Mg3Zn2O5 (R-3m), V_{Zn}^{×} center, 40-atom cell, from the pure elements / PET-OMat-S+D3(BJ) (machine-learned potential) / energy of formation: 4.99 eV
Ga4Al4P5As3 (Cm), As_{P}^{×} center (site 1 of 5), 32-atom cell, from the pure elements / MACE-MPA-0 (machine-learned potential) / energy of formation: 0.18 eV
shandite-type Co3InSnS2, S_{In}^{×} center, 28-atom cell, from the pure elements / PBEsol / energy of formation: 1.29 eV
MoPO5 (P4/n), P_{Mo}^{×} center, 28-atom cell, from the pure elements / r2SCAN (remark: doubtful: it includes the strain energy of another functional's geometry) / energy of formation: 2.63 eV
Sn2GeSi3N8 (Pm), Si_{Sn}^{×} center (site 2 of 2), 28-atom cell, from the pure elements / PBE (remark: doubtful: it includes the strain energy of another functional's geometry) / energy of formation: -4.03 eV
MgSn5O6 (Cm), V_{Sn}^{×} center (site 5 of 5), 36-atom cell, from the pure elements / PBE+D3(BJ) / energy of formation: 2.61 eV
Hf3Ti2Ga3 (P63/mcm), Ga_{Hf}^{×} center, 32-atom cell, from the pure elements / PBEsol / energy of formation: 0.78 eV
Sn3GeTe4 (R3m), neutral O interstitial, 32-atom cell, from the pure elements / PBEsol / energy of formation: -0.80 eV